Relaxed structures from a DFT study of the reaction O-H* + ZnEt2 → O-ZnEt* + C2H6 (first ligand exchange) on hydroxylated α-Al2O3(0001), with 5.1 terminal OH and 5.1 bridging OH per nm²

They can include metastable forms, forms that only their symmetry keeps from distorting, and reference structures, such as a clean host or a free molecule. Many lattices were held, and may come from another functional. Learned potentials proposed many of the starting structures, and made any amorphous part.

A slab (56 Al, 4 C, 38 H, 98 O and 1 Zn atoms), relaxed in r2SCAN+rVV10 with the first 56 atoms held:
197
Lattice="12.5758 0 0 -6.2879 10.891 0 0 0 30" pbc="T T F"
H 12.078 0.426 6.001
H 7.579 1.984 6.002
H 3.086 3.545 6.004
H -1.402 5.098 6.001
H 6.686 6.653 6.001
H 2.189 8.203 6
H -2.3 9.76 6
O 7.993 1.37 6.608
O 3.509 2.935 6.608
O -0.982 4.489 6.608
O 7.103 6.042 6.608
O 2.608 7.594 6.608
O -1.886 9.149 6.608
O 6.199 10.703 6.608
H 1.772 1.181 8.071
H 9.855 2.739 8.071
H 5.36 4.297 8.069
H 0.868 5.855 8.068
H -3.622 7.409 8.068
H 4.464 8.963 8.068
H -0.028 10.52 8.068
Al 7.934 1.521 8.303
Al 3.443 3.078 8.302
Al -1.048 4.634 8.303
Al 7.036 6.189 8.303
Al 2.545 7.744 8.302
Al -1.947 9.3 8.302
Al 6.138 10.856 8.303
O 1.209 1.086 8.858
O 9.294 2.642 8.858
O 4.803 4.198 8.859
O 0.311 5.755 8.858
O -4.18 7.31 8.858
O 3.904 8.866 8.857
O -0.588 10.422 8.856
O 10.981 0.625 9.012
O 3.784 1.529 9.038
O 6.489 2.181 9.012
O -0.707 3.085 9.038
O 1.997 3.737 9.012
O 7.378 4.64 9.038
O -2.493 5.293 9.012
O 2.887 6.196 9.038
O 5.591 6.848 9.012
O -1.605 7.752 9.038
O 1.1 8.405 9.012
O 6.479 9.307 9.038
O -3.392 9.96 9.012
O 1.988 10.864 9.038
Al 5.336 1.127 9.858
Al 0.844 2.683 9.858
Al 8.929 4.239 9.858
Al 4.438 5.794 9.858
Al -0.054 7.351 9.858
Al -4.545 8.906 9.858
Al 3.54 10.462 9.858
Al 2.73 0.521 10.199
Al 10.816 2.077 10.202
Al 6.324 3.632 10.2
Al 1.834 5.188 10.201
Al -2.657 6.744 10.202
Al 5.426 8.299 10.2
Al 0.936 9.855 10.2
O 4.303 0.081 11.093
O 6.744 0.549 11.123
O 9.606 0.965 11.139
O -0.188 1.638 11.096
O 2.251 2.103 11.124
O 5.117 2.519 11.139
O 7.899 3.194 11.097
O 10.339 3.665 11.134
O 0.625 4.075 11.141
O 3.41 4.745 11.094
O 5.85 5.213 11.128
O 8.711 5.63 11.146
O -1.087 6.303 11.1
O 1.353 6.772 11.125
O 4.221 7.187 11.135
O 7.001 7.857 11.098
O -3.139 8.327 11.125
O -0.275 8.742 11.139
O 2.509 9.415 11.094
O 4.947 9.884 11.124
O -4.766 10.298 11.137
Al 8.067 1.562 11.95
Al 2.68 7.781 11.949
Al -1.814 9.342 11.948
Al 12.56 0.005 11.951
Al 3.577 3.113 11.953
Al -0.909 4.674 11.964
Al 7.17 6.226 11.958
Al 5.404 1.031 12.455
Al 0.911 2.587 12.457
Al 9.002 4.145 12.462
Al 4.509 5.695 12.455
Al 0.013 7.258 12.461
Al -4.48 8.808 12.456
Al 3.606 10.365 12.456
O 8.355 0.066 13.273
O 11.219 0.489 13.28
O 1.082 0.956 13.311
O 3.865 1.629 13.27
O 6.729 2.043 13.281
O 9.172 2.514 13.317
O -0.625 3.189 13.278
O 2.241 3.597 13.279
O 4.682 4.065 13.32
O 7.466 4.739 13.287
O -2.255 5.163 13.315
O 0.182 5.623 13.316
O 2.971 6.295 13.254
O 5.835 6.705 13.283
O 8.269 7.176 13.325
O -1.535 7.846 13.27
O 1.341 8.271 13.284
O 3.78 8.734 13.308
O 6.557 9.406 13.266
O -3.158 9.822 13.278
O -0.716 10.292 13.305
Al 2.653 0.516 14.213
Al 10.746 2.069 14.218
Al 6.251 3.622 14.22
Al 1.766 5.177 14.199
Al -2.738 6.749 14.225
Al 5.351 8.293 14.209
Al 0.853 9.848 14.227
Al 8.134 1.458 14.538
Al 2.755 7.691 14.539
Al -1.761 9.249 14.534
Al 6.331 10.799 14.544
Al 3.649 3.018 14.552
Al -0.833 4.592 14.569
Al 7.235 6.133 14.558
O -0.222 8.844 15.345
O 6.982 0.414 15.399
O 9.68 1.059 15.368
O 2.491 1.967 15.4
O 5.2 2.607 15.385
O -1.986 3.527 15.411
O 0.718 4.162 15.372
O 6.089 5.078 15.42
O 8.794 5.732 15.415
O 1.604 6.614 15.359
O 4.304 7.276 15.357
O -2.911 8.198 15.405
O 5.175 9.745 15.392
O -4.694 10.397 15.366
O 7.762 3.058 15.537
O 3.285 4.61 15.547
O 6.864 7.728 15.547
O -2.128 10.841 15.53
O -0.322 1.498 15.552
O -1.153 6.19 15.645
O 2.379 9.252 15.6
Al 5.528 1.047 16.111
Al 1.042 2.614 16.113
Al 9.128 4.157 16.083
Al 4.63 5.738 16.114
Al 0.22 7.345 16.11
Al -4.364 8.856 16.112
Al 3.728 10.401 16.114
H 7.206 2.958 16.33
H 2.717 4.517 16.332
H 6.303 7.642 16.339
H -2.668 10.746 16.334
H 11.718 1.369 16.355
H -1.744 6.115 16.417
H 1.882 9.037 16.427
O 0.692 7.862 17.679
O 5.393 1.099 17.805
O 0.942 2.74 17.807
O 9.039 4.113 17.808
O 4.495 5.923 17.798
H -2.444 7.197 17.825
O -4.514 8.988 17.802
O 3.76 10.645 17.802
H 9.368 3.337 18.271
H 1.199 7.302 18.27
H 5.813 0.473 18.396
H 1.359 2.131 18.418
H -4.069 8.402 18.418
H 4.172 10.038 18.418
H 6.274 3.841 18.459
H 4.898 5.35 18.452
H -1.557 6.011 18.78
C -2.346 6.778 18.842
Zn 8.606 5.771 19.291
C 6.421 3.805 19.546
H -0.968 8.362 19.475
H 7.11 2.972 19.715
C -1.901 7.89 19.8
H -2.651 8.682 19.899
H 5.461 3.506 19.986
H 6.212 5.918 20.032
C 6.964 5.12 20.111
H -1.74 7.493 20.807
H 7.136 5.011 21.19

A slab (56 Al, 2 C, 32 H, 98 O and 1 Zn atoms), relaxed in r2SCAN+rVV10 with the first 56 atoms held:
189
Lattice="12.5758 0 0 -6.2879 10.891 0 0 0 30" pbc="T T F"
H 12.078 0.426 6
H 7.579 1.984 6.002
H 3.086 3.545 6.004
H -1.402 5.098 6.001
H 6.686 6.653 6.001
H 2.189 8.203 6
H -2.3 9.76 6
O 7.993 1.371 6.608
O 3.509 2.935 6.607
O -0.982 4.489 6.608
O 7.103 6.043 6.608
O 2.608 7.594 6.608
O -1.886 9.149 6.608
O 6.199 10.703 6.608
H 1.772 1.181 8.071
H 9.855 2.739 8.071
H 5.36 4.297 8.069
H 0.868 5.855 8.068
H -3.622 7.409 8.069
H 4.464 8.963 8.069
H -0.028 10.52 8.068
Al 7.934 1.521 8.303
Al 3.443 3.078 8.303
Al -1.048 4.633 8.303
Al 7.036 6.189 8.303
Al 2.545 7.744 8.303
Al -1.947 9.3 8.302
Al 6.138 10.855 8.303
O 1.209 1.086 8.858
O 9.293 2.642 8.858
O 4.803 4.198 8.859
O 0.311 5.755 8.858
O -4.18 7.31 8.858
O 3.904 8.866 8.857
O -0.588 10.422 8.857
O 10.981 0.625 9.012
O 3.784 1.529 9.037
O 6.489 2.181 9.012
O -0.707 3.085 9.038
O 1.997 3.737 9.011
O 7.378 4.64 9.038
O -2.493 5.293 9.012
O 2.887 6.196 9.038
O 5.591 6.848 9.012
O -1.605 7.752 9.038
O 1.1 8.405 9.012
O 6.479 9.307 9.038
O -3.392 9.96 9.012
O 1.988 10.864 9.038
Al 5.336 1.127 9.858
Al 0.844 2.683 9.858
Al 8.929 4.239 9.858
Al 4.438 5.794 9.858
Al -0.054 7.351 9.858
Al -4.545 8.906 9.858
Al 3.539 10.462 9.858
Al 2.731 0.521 10.204
Al 10.817 2.075 10.202
Al 6.323 3.633 10.202
Al 1.835 5.186 10.204
Al -2.658 6.744 10.198
Al 5.427 8.301 10.203
Al 0.932 9.857 10.199
O 4.302 0.083 11.093
O 6.744 0.555 11.117
O 9.605 0.964 11.14
O -0.185 1.636 11.099
O 2.252 2.106 11.129
O 5.115 2.525 11.139
O 7.895 3.195 11.098
O 10.336 3.657 11.123
O 0.628 4.074 11.139
O 3.409 4.749 11.105
O 5.847 5.221 11.137
O 8.709 5.63 11.141
O -1.083 6.299 11.09
O 1.359 6.771 11.126
O 4.22 7.188 11.146
O 6.996 7.859 11.102
O -3.141 8.322 11.116
O -0.273 8.739 11.128
O 2.507 9.418 11.096
O 4.948 9.886 11.128
O -4.771 10.299 11.132
Al -0.911 4.668 11.944
Al 12.567 0.008 11.954
Al 8.061 1.563 11.95
Al 3.578 3.112 11.965
Al 7.175 6.229 11.966
Al 2.677 7.786 11.952
Al -1.816 9.335 11.951
Al 0.014 7.257 12.449
Al 5.392 1.029 12.452
Al 0.923 2.576 12.47
Al 8.991 4.143 12.455
Al 4.509 5.703 12.465
Al -4.478 8.812 12.451
Al 3.603 10.375 12.45
O 8.35 0.076 13.273
O 11.216 0.493 13.282
O 1.101 0.954 13.338
O 3.866 1.653 13.275
O 6.716 2.043 13.288
O 9.161 2.512 13.313
O -0.625 3.182 13.272
O 2.238 3.608 13.297
O 4.683 4.079 13.339
O 7.457 4.749 13.281
O -2.253 5.15 13.272
O 0.189 5.626 13.309
O 2.972 6.303 13.285
O 5.834 6.727 13.313
O 8.268 7.178 13.32
O -1.518 7.853 13.254
O 1.343 8.264 13.283
O 3.771 8.744 13.312
O 6.558 9.409 13.277
O -3.173 9.806 13.262
O -0.689 10.275 13.26
Al 10.731 2.074 14.211
Al 6.253 3.63 14.223
Al 1.756 5.193 14.211
Al -2.718 6.735 14.186
Al 5.336 8.319 14.193
Al 0.85 9.851 14.192
Al 2.712 0.49 14.306
Al 8.113 1.462 14.547
Al -0.849 4.577 14.534
Al -1.75 9.283 14.542
Al -6.246 10.818 14.539
Al 3.645 3.029 14.564
Al 7.252 6.155 14.576
Al 2.744 7.7 14.554
O 6.957 0.418 15.419
O 9.668 1.07 15.378
O 2.49 2.002 15.449
O 5.197 2.606 15.426
O -2.001 3.528 15.403
O 0.7 4.192 15.375
O 6.097 5.091 15.423
O 8.805 5.719 15.378
O 1.596 6.648 15.421
O 4.312 7.308 15.382
O -2.866 8.15 15.37
O -0.187 8.845 15.364
O 5.176 9.754 15.394
O -4.748 10.429 15.426
O -2.185 10.8 15.402
O -0.34 1.521 15.54
O 7.756 3.066 15.523
O -1.211 6.167 15.515
O 3.287 4.637 15.566
O 2.377 9.298 15.554
O 6.969 7.757 15.677
Al 5.377 0.934 15.977
Al 1.014 2.641 16.102
Al 9.118 4.166 16.103
Al 4.646 5.757 16.112
Al 0.123 7.294 16.094
Al -4.223 8.927 16.075
Al 3.732 10.414 16.106
H 11.684 1.428 16.336
H 7.162 2.958 16.283
H 2.71 4.543 16.342
H -1.783 6.08 16.296
H 1.769 9.232 16.311
H 6.307 7.701 16.385
O 5.068 0.712 17.718
O 0.854 2.761 17.797
O 8.985 4.222 17.809
O 4.591 5.909 17.815
O -0.092 7.377 17.792
O -3.766 9.231 17.77
O 3.7 10.575 17.808
H -3.191 8.546 18.134
Zn 3.222 0.157 18.304
H 5.562 1.146 18.417
H 1.251 2.147 18.418
H 9.48 3.624 18.371
H 5.058 5.322 18.41
H 0.291 6.737 18.393
H 4.062 9.919 18.404
H 2.994 3.161 19.461
C 2.605 1.059 19.934
H 1.512 1.131 19.998
H 4.357 2.337 20.215
C 3.264 2.412 20.211
H 2.871 0.344 20.725
H 2.975 2.816 21.188

A slab (56 Al, 2 C, 32 H, 98 O and 1 Zn atoms), relaxed in r2SCAN+rVV10 with the first 56 atoms held:
189
Lattice="12.5758 0 0 -6.2879 10.891 0 0 0 30" pbc="T T F"
H 12.078 0.426 6
H 7.579 1.984 6.002
H 3.086 3.545 6.004
H -1.402 5.098 6.001
H 6.686 6.653 6.001
H 2.189 8.203 6
H -2.3 9.76 6
O 7.993 1.371 6.608
O 3.509 2.935 6.607
O -0.982 4.489 6.608
O 7.103 6.043 6.608
O 2.608 7.594 6.608
O -1.886 9.149 6.608
O 6.199 10.703 6.608
H 1.772 1.181 8.071
H 9.855 2.739 8.071
H 5.36 4.297 8.069
H 0.868 5.855 8.068
H -3.622 7.409 8.069
H 4.464 8.963 8.069
H -0.028 10.52 8.068
Al 7.934 1.521 8.303
Al 3.443 3.078 8.303
Al -1.048 4.633 8.303
Al 7.036 6.189 8.303
Al 2.545 7.744 8.303
Al -1.947 9.3 8.302
Al 6.138 10.855 8.303
O 1.209 1.086 8.858
O 9.293 2.642 8.858
O 4.803 4.198 8.859
O 0.311 5.755 8.858
O -4.18 7.31 8.858
O 3.904 8.866 8.857
O -0.588 10.422 8.857
O 10.981 0.625 9.012
O 3.784 1.529 9.037
O 6.489 2.181 9.012
O -0.707 3.085 9.038
O 1.997 3.737 9.011
O 7.378 4.64 9.038
O -2.493 5.293 9.012
O 2.887 6.196 9.038
O 5.591 6.848 9.012
O -1.605 7.752 9.038
O 1.1 8.405 9.012
O 6.479 9.307 9.038
O -3.392 9.96 9.012
O 1.988 10.864 9.038
Al 5.336 1.127 9.858
Al 0.844 2.683 9.858
Al 8.929 4.239 9.858
Al 4.438 5.794 9.858
Al -0.054 7.351 9.858
Al -4.545 8.906 9.858
Al 3.539 10.462 9.858
Al 2.731 0.524 10.204
Al 10.814 2.075 10.205
Al 6.325 3.628 10.201
Al 1.835 5.186 10.204
Al -2.659 6.745 10.194
Al 5.423 8.3 10.199
Al 0.935 9.859 10.199
O 4.301 0.083 11.098
O 6.743 0.543 11.119
O 9.609 0.956 11.136
O -0.186 1.639 11.111
O 2.252 2.108 11.141
O 5.113 2.519 11.137
O 7.902 3.188 11.088
O 10.344 3.664 11.122
O 3.404 4.743 11.108
O 5.838 5.212 11.114
O 8.714 5.637 11.123
O -1.087 6.306 11.097
O 1.354 6.77 11.127
O 4.213 7.186 11.135
O 6.998 7.864 11.09
O -3.136 8.336 11.122
O -0.274 8.742 11.137
O 2.508 9.415 11.094
O 4.951 9.883 11.133
O -4.768 10.303 11.144
O 0.624 4.074 11.152
Al 7.168 6.22 11.919
Al 2.681 7.785 11.943
Al -1.812 9.345 11.948
Al 12.557 0.006 11.966
Al 8.068 1.555 11.965
Al 3.588 3.113 11.976
Al -0.919 4.676 11.957
Al 8.991 4.13 12.448
Al 0.01 7.262 12.449
Al -4.478 8.823 12.445
Al 5.404 1.038 12.456
Al 0.914 2.587 12.474
Al 4.507 5.676 12.465
Al 3.606 10.375 12.459
O 7.458 4.755 13.227
O 8.366 0.075 13.283
O 11.227 0.488 13.3
O 3.861 1.637 13.277
O 6.72 2.022 13.267
O 9.2 2.492 13.268
O -0.629 3.186 13.305
O 2.235 3.613 13.319
O 4.688 4.064 13.348
O -2.263 5.151 13.285
O 0.166 5.631 13.318
O 2.961 6.288 13.278
O 5.819 6.719 13.258
O 8.274 7.197 13.288
O -1.527 7.859 13.266
O 1.337 8.265 13.283
O 3.777 8.735 13.311
O 6.569 9.419 13.285
O -3.161 9.828 13.294
O -0.709 10.288 13.305
O 1.094 0.953 13.353
Al 2.679 0.52 14.241
Al 10.723 2.078 14.218
Al 1.726 5.198 14.195
Al -2.737 6.749 14.183
Al 5.345 8.3 14.198
Al 0.867 9.867 14.209
Al 6.323 3.573 14.313
Al 7.228 6.133 14.466
Al 2.731 7.689 14.533
Al -1.735 9.263 14.539
Al 8.129 1.513 14.579
Al 3.659 3.038 14.573
Al -0.881 4.577 14.57
Al -6.229 10.806 14.573
O 8.766 5.778 15.343
O 7.003 0.395 15.418
O 9.7 1.064 15.394
O 2.487 1.977 15.416
O 5.164 2.617 15.417
O 7.742 3.044 15.414
O 0.695 4.195 15.388
O 6.116 5.092 15.368
O 1.585 6.634 15.407
O 4.271 7.29 15.374
O -2.88 8.206 15.403
O -0.192 8.841 15.374
O 5.186 9.748 15.412
O 10.522 3.555 15.458
O -1.232 6.18 15.545
O 6.817 7.722 15.456
O 2.378 9.276 15.54
O -4.681 10.371 15.463
O -2.092 10.871 15.504
O -0.307 1.52 15.586
O 3.34 4.633 15.702
Al 8.936 4.152 15.987
Al 5.59 1.103 16.135
Al 1.049 2.648 16.115
Al 4.719 5.77 16.083
Al 0.126 7.289 16.1
Al -4.38 8.751 16.053
Al 3.728 10.393 16.1
H 11.67 1.429 16.346
H -1.838 6.083 16.299
H 6.294 7.581 16.27
H 1.806 9.176 16.32
H -2.606 10.779 16.32
H 2.677 4.554 16.406
O 8.655 4.633 17.697
O 5.406 6.146 17.677
O -4.628 8.157 17.697
O 5.318 0.965 17.825
O 1.052 2.843 17.817
O 0.06 7.427 17.805
O 3.744 10.326 17.812
H 5.737 0.272 18.337
H 4.949 6.711 18.31
H 9.501 -0.001 18.372
H 1.567 2.275 18.39
H 8.738 3.987 18.404
Zn 7.447 6.105 18.447
H 0.394 6.751 18.396
H -4.307 8.577 18.498
H 5.781 8.024 20.191
C 7.286 6.438 20.381
H 5.108 6.428 20.539
C 5.952 7.095 20.748
H 8.12 7.079 20.696
H 7.41 5.505 20.942
H 5.887 7.351 21.813

A slab (56 Al, 2 C, 32 H, 98 O and 1 Zn atoms), relaxed in r2SCAN+rVV10 with the first 56 atoms held:
189
Lattice="12.5758 0 0 -6.2879 10.891 0 0 0 30" pbc="T T F"
H 12.078 0.426 6
H 7.579 1.984 6.002
H 3.086 3.545 6.004
H -1.402 5.098 6.001
H 6.686 6.653 6.001
H 2.189 8.203 6
H -2.3 9.76 6
O 7.993 1.371 6.608
O 3.509 2.935 6.607
O -0.982 4.489 6.608
O 7.103 6.043 6.608
O 2.608 7.594 6.608
O -1.886 9.149 6.608
O 6.199 10.703 6.608
H 1.772 1.181 8.071
H 9.855 2.739 8.071
H 5.36 4.297 8.069
H 0.868 5.855 8.068
H -3.622 7.409 8.069
H 4.464 8.963 8.069
H -0.028 10.52 8.068
Al 7.934 1.521 8.303
Al 3.443 3.078 8.303
Al -1.048 4.633 8.303
Al 7.036 6.189 8.303
Al 2.545 7.744 8.303
Al -1.947 9.3 8.302
Al 6.138 10.855 8.303
O 1.209 1.086 8.858
O 9.293 2.642 8.858
O 4.803 4.198 8.859
O 0.311 5.755 8.858
O -4.18 7.31 8.858
O 3.904 8.866 8.857
O -0.588 10.422 8.857
O 10.981 0.625 9.012
O 3.784 1.529 9.037
O 6.489 2.181 9.012
O -0.707 3.085 9.038
O 1.997 3.737 9.011
O 7.378 4.64 9.038
O -2.493 5.293 9.012
O 2.887 6.196 9.038
O 5.591 6.848 9.012
O -1.605 7.752 9.038
O 1.1 8.405 9.012
O 6.479 9.307 9.038
O -3.392 9.96 9.012
O 1.988 10.864 9.038
Al 5.336 1.127 9.858
Al 0.844 2.683 9.858
Al 8.929 4.239 9.858
Al 4.438 5.794 9.858
Al -0.054 7.351 9.858
Al -4.545 8.906 9.858
Al 3.539 10.462 9.858
Al 2.731 0.524 10.204
Al 10.814 2.075 10.205
Al 6.325 3.628 10.201
Al 1.835 5.186 10.204
Al -2.658 6.745 10.194
Al 5.423 8.3 10.199
Al 0.935 9.859 10.199
O 4.301 0.083 11.098
O 6.743 0.544 11.119
O 9.609 0.956 11.136
O -0.186 1.639 11.111
O 2.252 2.108 11.142
O 5.113 2.519 11.138
O 7.902 3.187 11.088
O 10.344 3.664 11.122
O 3.403 4.743 11.108
O 5.837 5.212 11.114
O 8.714 5.637 11.123
O -1.087 6.307 11.097
O 1.354 6.77 11.127
O 4.213 7.186 11.135
O 6.998 7.864 11.09
O -3.136 8.336 11.121
O -0.273 8.742 11.137
O 2.508 9.415 11.094
O 4.951 9.883 11.132
O -4.768 10.304 11.144
O 0.624 4.074 11.152
Al 7.168 6.22 11.918
Al 2.681 7.786 11.943
Al -1.812 9.346 11.948
Al 12.557 0.006 11.966
Al 8.068 1.554 11.966
Al 3.588 3.113 11.977
Al -0.92 4.676 11.957
Al 8.991 4.13 12.448
Al 0.01 7.262 12.448
Al -4.477 8.823 12.445
Al 5.404 1.039 12.457
Al 0.914 2.587 12.474
Al 4.508 5.676 12.465
Al 3.607 10.376 12.459
O 7.457 4.755 13.226
O 8.366 0.076 13.282
O 11.227 0.488 13.299
O 3.861 1.638 13.279
O 6.72 2.023 13.268
O 9.2 2.491 13.268
O -0.628 3.186 13.306
O 2.235 3.614 13.32
O 4.688 4.065 13.35
O -2.262 5.151 13.283
O 0.166 5.631 13.317
O 2.961 6.289 13.278
O 5.819 6.719 13.258
O 8.274 7.198 13.286
O -1.527 7.86 13.265
O 1.337 8.266 13.283
O 3.776 8.735 13.311
O 6.569 9.419 13.284
O -3.16 9.829 13.294
O -0.709 10.289 13.304
O 1.094 0.953 13.353
Al 2.679 0.52 14.242
Al 10.723 2.078 14.22
Al 1.725 5.199 14.192
Al -2.736 6.749 14.181
Al 5.345 8.301 14.195
Al 0.867 9.868 14.207
Al 6.324 3.573 14.314
Al 7.23 6.133 14.464
Al 2.731 7.69 14.534
Al -1.734 9.264 14.539
Al 8.13 1.514 14.58
Al 3.659 3.039 14.576
Al -0.882 4.577 14.572
Al -6.229 10.805 14.572
O 8.767 5.778 15.337
O 7.003 0.395 15.417
O 9.7 1.063 15.395
O 2.486 1.978 15.418
O 5.165 2.619 15.419
O 7.743 3.046 15.414
O 0.697 4.196 15.39
O 6.118 5.094 15.37
O 1.586 6.633 15.408
O 4.272 7.291 15.375
O -2.878 8.207 15.402
O -0.19 8.841 15.373
O 5.187 9.747 15.411
O 10.521 3.556 15.459
O -1.232 6.18 15.545
O 6.819 7.724 15.453
O 2.379 9.277 15.542
O -4.681 10.371 15.462
O -2.091 10.871 15.504
O -0.309 1.52 15.581
O 3.344 4.635 15.706
Al 8.936 4.155 15.992
Al 5.59 1.104 16.136
Al 1.046 2.647 16.115
Al 4.722 5.772 16.083
Al 0.127 7.289 16.1
Al -4.379 8.752 16.052
Al 3.73 10.393 16.102
H 11.675 1.426 16.346
H -1.839 6.083 16.298
H 6.292 7.587 16.264
H 1.798 9.183 16.316
H -2.603 10.779 16.322
H 2.666 4.573 16.398
O 8.654 4.653 17.693
O 5.415 6.162 17.679
O -4.627 8.161 17.697
O 5.316 0.964 17.825
O 1.021 2.826 17.819
O 0.061 7.43 17.805
O 3.755 10.327 17.814
H 5.733 0.272 18.34
H 4.943 6.737 18.29
H 9.536 0.023 18.373
H 1.525 2.252 18.396
H 8.746 4.026 18.416
Zn 7.432 6.151 18.448
H 0.378 6.752 18.401
H -4.281 8.567 18.496
C 7.511 6.358 20.409
H -3.355 7.729 20.441
H -4.929 8.539 20.527
H 8.04 5.494 20.83
H 6.5 6.316 20.829
C -4.37 7.65 20.848
H -4.274 7.73 21.938

A slab (56 Al, 2 C, 32 H, 98 O and 1 Zn atoms), relaxed in r2SCAN+rVV10 with the first 56 atoms held:
189
Lattice="12.5758 0 0 -6.2879 10.891 0 0 0 30" pbc="T T F"
H 12.078 0.426 6.001
H 7.579 1.984 6.002
H 3.086 3.545 6.004
H -1.402 5.098 6.001
H 6.686 6.653 6.001
H 2.189 8.203 6
H -2.3 9.76 6
O 7.993 1.37 6.608
O 3.509 2.935 6.608
O -0.982 4.489 6.608
O 7.103 6.042 6.608
O 2.608 7.594 6.608
O -1.886 9.149 6.608
O 6.199 10.703 6.608
H 1.772 1.181 8.071
H 9.855 2.739 8.071
H 5.36 4.297 8.069
H 0.868 5.855 8.068
H -3.622 7.409 8.068
H 4.464 8.963 8.068
H -0.028 10.52 8.068
Al 7.934 1.521 8.303
Al 3.443 3.078 8.302
Al -1.048 4.634 8.303
Al 7.036 6.189 8.303
Al 2.545 7.744 8.302
Al -1.947 9.3 8.302
Al 6.138 10.856 8.303
O 1.209 1.086 8.858
O 9.294 2.642 8.858
O 4.803 4.198 8.859
O 0.311 5.755 8.858
O -4.18 7.31 8.858
O 3.904 8.866 8.857
O -0.588 10.422 8.856
O 10.981 0.625 9.012
O 3.784 1.529 9.038
O 6.489 2.181 9.012
O -0.707 3.085 9.038
O 1.997 3.737 9.012
O 7.378 4.64 9.038
O -2.493 5.293 9.012
O 2.887 6.196 9.038
O 5.591 6.848 9.012
O -1.605 7.752 9.038
O 1.1 8.405 9.012
O 6.479 9.307 9.038
O -3.392 9.96 9.012
O 1.988 10.864 9.038
Al 5.336 1.127 9.858
Al 0.844 2.683 9.858
Al 8.929 4.239 9.858
Al 4.438 5.794 9.858
Al -0.054 7.351 9.858
Al -4.545 8.906 9.858
Al 3.54 10.462 9.858
Al 2.733 0.519 10.204
Al 10.815 2.076 10.2
Al 6.324 3.633 10.201
Al 1.832 5.19 10.198
Al -2.66 6.745 10.198
Al 5.425 8.3 10.2
Al 0.936 9.856 10.204
O 4.31 0.077 11.106
O 6.744 0.55 11.134
O 9.605 0.963 11.144
O -0.187 1.636 11.095
O 2.254 2.104 11.125
O 5.121 2.518 11.142
O 7.893 3.191 11.101
O 10.334 3.659 11.121
O 0.623 4.074 11.136
O 3.405 4.749 11.093
O 5.845 5.217 11.124
O 8.707 5.631 11.136
O -1.087 6.306 11.094
O 1.354 6.772 11.121
O 4.217 7.186 11.136
O 7.001 7.861 11.095
O -3.135 8.328 11.128
O -0.276 8.747 11.139
O 2.505 9.418 11.102
O 4.947 9.886 11.12
O -4.763 10.299 11.139
Al 12.558 0.002 11.948
Al 3.581 3.119 11.945
Al -0.917 4.673 11.946
Al 8.068 1.561 11.962
Al 7.169 6.23 11.95
Al 2.68 7.78 11.966
Al -1.809 9.333 11.96
Al 5.409 1.02 12.469
Al 0.912 2.591 12.453
Al 8.995 4.148 12.453
Al 4.5 5.708 12.454
Al 0.014 7.252 12.451
Al -4.471 8.812 12.457
Al 3.597 10.367 12.455
O 8.339 0.087 13.289
O 11.216 0.486 13.283
O 1.085 0.959 13.311
O 3.866 1.631 13.271
O 6.723 2.032 13.321
O 9.162 2.518 13.314
O -0.63 3.183 13.264
O 2.237 3.605 13.279
O 4.674 4.075 13.303
O 7.455 4.743 13.268
O -2.257 5.155 13.272
O 0.187 5.619 13.301
O 2.97 6.308 13.276
O 5.833 6.714 13.279
O 8.276 7.181 13.314
O -1.515 7.862 13.277
O 1.326 8.254 13.276
O 3.792 8.735 13.29
O 6.565 9.411 13.266
O -3.142 9.829 13.283
O -0.682 10.3 13.368
Al 2.657 0.522 14.207
Al 10.737 2.076 14.204
Al 6.243 3.646 14.207
Al 1.761 5.2 14.207
Al -2.725 6.739 14.222
Al 5.353 8.292 14.197
Al 0.914 9.8 14.263
Al 3.629 3.041 14.531
Al -0.846 4.579 14.533
Al 7.241 6.141 14.546
Al -6.229 10.807 14.541
Al 8.127 1.48 14.561
Al 2.733 7.74 14.585
Al -1.739 9.252 14.559
O 9.686 1.065 15.362
O 2.491 1.977 15.397
O 5.183 2.65 15.356
O -1.997 3.528 15.398
O 0.702 4.175 15.366
O 6.08 5.094 15.396
O 8.785 5.729 15.373
O 1.598 6.631 15.403
O 4.299 7.303 15.376
O -2.903 8.2 15.398
O -0.214 8.846 15.442
O 5.211 9.743 15.402
O -4.681 10.402 15.371
O -0.317 1.508 15.542
O 3.276 4.628 15.546
O -1.227 6.181 15.488
O 6.874 7.731 15.55
O 2.322 9.31 15.467
O 6.991 0.439 15.562
O 7.767 3.076 15.553
O -2.122 10.848 15.561
Al 3.687 10.332 15.958
Al 5.454 1.132 16.131
Al 1.039 2.629 16.105
Al 9.135 4.188 16.111
Al 4.631 5.751 16.104
Al 0.153 7.266 16.112
Al -4.348 8.852 16.109
H 11.681 1.401 16.317
H 7.213 2.992 16.348
H 2.711 4.53 16.333
H -1.708 6.079 16.33
H 6.307 7.633 16.335
H -2.701 10.751 16.339
Zn 1.274 10.097 17.241
O 3.397 10.526 17.663
O 5.275 1.343 17.806
O 0.963 2.761 17.803
O 9.028 4.285 17.808
O 4.565 5.891 17.801
O -0.139 7.09 17.784
O -4.406 8.998 17.806
H 0.281 6.415 18.319
H 3.656 9.888 18.333
H 1.424 2.167 18.396
H 9.505 3.715 18.411
H 4.979 5.27 18.401
H -3.995 8.369 18.4
H 5.532 0.713 18.48
H -0.401 9.364 19.006
C 0.595 9.811 19.052
H 1.751 7.984 19.405
H 0.513 10.791 19.544
C 1.528 8.936 19.893
H 2.479 9.44 20.094
H 1.09 8.705 20.871
